linear response in r²SCAN predicts that ZnNiAs in F-43m, #216 (spin-orbit: if heavy) has an electron-phonon coupling constant λ of 0.75.
r²SCAN predicts that Cu2ZrHf in Cm, #8 has a D_calc of 9.65 g/cm³, an energy above the convex hull of competing phases of 35 meV atom⁻¹, a cohesive energy of 5.10 eV atom⁻¹ and a N(EF) of 0.82 per eV per atom.
r²SCAN+U predicts that Mn2CaO3 in P-3m1, #164 has a highest magnetic moment on any atom of 4.29 μB, a Js of 0.00 T and a min(E_non-FM) − EFM of -37 meV per magnetic atom.
HSE06 predicts that SF7B in P212121, #19 has a computed lowest direct bandgap of 7.52 eV.
HSE06 gives SnGe2Si in I-42d, #122 (temperature: 300) a phonon thermal conductivity in the direction of highest conductivity at 300 K from HSE06 Boltzmann transport calculations of 31.17 W/(m·K), a direction-averaged LTC in the isotopically pure limit at 300 K (phonon BTE at the HSE06 level) of 34.10 W/(m·K), a Γ_4ph/Γ_total of heat-carrying modes (300 K, BTE, HSE06) of 8.8 %, a κ-weighted median phonon MFP (HSE06, BTE, 300 K) of 440.7 nm, an a-axis lattice thermal conductivity at 300 K (BTE, HSE06) of 31.17 W/(m·K) and a κL along b at 300 K (BTE, HSE06) of 31.17 W/(m·K).
r²SCAN+rVV10 gives GaCd2AsS2 in Pmn21, #31 a formation enthalpy of -0.66 eV atom⁻¹.
In experiments on PO2 (phase not stated), the density is 2.53 g/cm³. r²SCAN predicts that PO2 in R3m, #160 has a D_calc of 2.33 g/cm³, an energy above the convex hull of competing phases of 76 meV atom⁻¹ and a cohesive energy of 4.92 eV atom⁻¹.
Boltzmann equation in the hybrid HSE06+D3 predicts that BeB2CN4 in P-6, #174 (remark: relaxed again to a c axis 20% shorter than its try's) has a lattice thermal conductivity anisotropy ratio κ_max/κ_min at 300 K (BTE, HSE06) of 86.58, an average phonon linewidth-to-frequency ratio at 300 K from the Boltzmann transport equation with HSE06 of 0.58 %, a HSE06 Boltzmann-transport lattice thermal conductivity κl along the poorest-conducting direction at 300 K of 2.00 W/(m·K) and a directionally averaged HSE06 κL at 300 K of 116.3 W/(m·K).
HSE06, on the structure from r²SCAN, of the electrons alone, at long wavelengths gives TiMnO4 in Cmmm, #65 a refractive index anisotropy (Δn) of 0.293 and a refractive index n of 2.679.
r²SCAN gives AlTaC2 in I-42d, #122 a formation enthalpy of -0.10 eV atom⁻¹.
G0W0@r²SCAN gives NdOF in Pnma, #62 (start: r²SCAN) (remark: 4f levels left out) a minimum direct G0W0 band gap (r2SCAN starting point) of 7.39 eV and a r2SCAN-based G0W0 direct–fundamental gap difference of 0.00 eV.
Boltzmann equation in PET-MAD, on a structure that the potential relaxed and DFT didn't predicts that HgCaSi in F-43m, #216 (temperature: 300) has a coherence (tunnelling) conductivity normalised to total κL at 300 K (BTE, MLIP force constants) of 8.42 %, a four-phonon scattering fraction for heat-carrying phonons at 300 K (BTE, MLIP) of 53.7 %, a κ-weighted median phonon MFP (MLIP, BTE, 300 K) of 4.9 nm, a κph(300 K) along a from Boltzmann transport with a machine-learned force field of 0.95 W/(m·K), a b-axis lattice thermal conductivity at 300 K (machine-learned interatomic potential, phonon BTE) of 0.95 W/(m·K) and a MLIP-based BTE lattice thermal conductivity along c at 300 K of 0.95 W/(m·K).
HSE06 gives Pb4SrTe5 in Immm, #71 a computed lowest direct bandgap of 1.60 eV.
r²SCAN predicts that WURb2Sb2O12 in Pmc21, #26 has a volume of 16.3 Å3/atom.
r²SCAN predicts that a Co2WTiLiAs3(0001) slab in P3m1, #156 (spin-restricted) (remark: may be polar) has a γ_surf of 0.43 J m-2.
HSE06 predicts that ScY3O6 in Ia-3, #206 has a formation enthalpy of -3.70 eV atom⁻¹.